Computed values

- cubic diamond (carbon), interstitial fluorine atom: DD-RSH-CAM (remark: a lower state may be missing; not converged with the cell's size; this method missed its lab check on levels) emission width at 300 K (hole capture at charge -1) 0.45 eV
- zirconium oxide (space group No. 137), interstitial sodium atom: HSE (remark: a lower state may be missing; this method missed its lab check on levels) emission width at 300 K (hole capture at charge 0) 0.63 eV
- tetragonal perovskite barium titanium oxide, rhodium dopant on a titanium site: HSE (remark: the perfect host is probably unstable at 0 K; a charge may not be stable) emission width at 300 K (electron capture at charge 0) 0.65 eV
- h-boron nitride, interstitial phosphorus atom: HSE (remark: a lower state may be missing; this method missed its lab check on levels) emission width at 300 K (hole capture at charge -1) 0.64 eV
- rutile tin(IV) oxide, gold dopant on a tin site: HSE (remark: a lower state may be missing) emission width at 300 K (hole capture at charge 0) 0.68 eV
- alpha-germanium(II) selenide, interstitial ruthenium atom: DD-RSH-CAM (remark: a lower state may be missing; a charge may not be stable; this method missed its lab check on levels) emission width at 300 K (electron capture at charge +1) 0.27 eV
- CaF2 (space group Fm-3m), Y on Ca's site: DD-RSH-CAM (remark: a lower state may be missing; this method missed its lab check on levels) emission width at 300 K (hole capture at charge 0) 0.83 eV
- alpha-Ga2O3 (space group R-3c), Na on Ga's site: DD-RSH-CAM emission width at 300 K (electron capture at charge -1) 0.76 eV
- 4H-carborundum, lead dopant on a carbon site, at the 2b Wyckoff position with 4 Si nearest neighbours, average distance 1.88 Å: DD-RSH-CAM emission width at 300 K (electron capture at charge +1) 0.42 eV
- α-AlF3 (space group R-3c), Cu on Al's site: DD-RSH-CAM (remark: this method missed its lab check on levels) emission width at 300 K (electron capture at charge 0) 1.01 eV
- GeAsSe (space group No. 52), hydrogen dopant on a selenium site: DD-RSH-CAM (remark: a charge may not be stable; this method missed its lab check on levels) emission width at 300 K (electron capture at charge +1) 0.46 eV
- cubic yttrium(III) oxide (space group No. 206), magnesium dopant on an yttrium site, Wyckoff position 24d, coordinated by 6 O at an average distance of 2.28 Å: DD-RSH-CAM (remark: a charge may not be stable; this method missed its lab check on levels) emission width at 300 K (electron capture at charge 0) 0.74 eV